First-principles data

low-temperature Mn₄Al₁₁(103) was studied in r2SCAN meta-GGA, where its surface energy per unit area equals 1.54 J m⁻². Within DFT (PBEsol), Ti2Ag in I4/mmm is found to have a bulk elastic modulus of 125 GPa. Within r2SCAN+rVV10, a neutral Ag vacancy in Ag2Te3S in Cc (Ag-rich) is found to have an E_f of 0.18 eV. Cr on Sn's site in Sn2GeSi in I-42d was studied in r2SCAN, against HSE06's band edges, where its acceptor ionisation energy (EA − EV) equals 0.22 eV and its deepest defect transition level, from the nearer of the VBM and CBM equals 0.22 eV. Within r2SCAN meta-GGA, a dilute Zn dopant in CoNiSi₄ in P4/mmm is found to have a dissolution energy of zinc of 0.43 eV, a zinc solution energy E_sol at saturation of 0.54 eV and a lattice volume change per dissolved zinc atom of 3.0 Å³. CaMn₄O₈ in P1̄ was studied in r2SCAN+U, where its V/N equals 12.7 Å^3/atom. Within r2SCAN+rVV10, ordered Cd₀.₅Zn₀.₅Se in R3m is found to have a heat of formation of -0.75 eV atom⁻¹. The (221) surface of Nb6InAl in Pm-3 was studied in r2SCAN meta-GGA, where its surface energy per unit area equals 2.07 J m⁻². Within r2SCAN with the RPA's correction, a neutral missing C atom in HfTa₂C₂ in Immm is found to have a vacancy formation energy for the most electronegative species with RPA correction of 2.66 eV. Ti₅GeN₄ in P6₃/mmc was studied in r2SCAN meta-GGA, where its heat of formation equals -1.68 eV atom⁻¹. Within r2SCAN meta-GGA, rhombohedral lead zirconate in R3m is found to have a heat of formation of -2.71 eV atom⁻¹. Within r2SCAN meta-GGA, the (100) surface of Zr3As in P42/n is found to have a work function φ of 3.36 eV.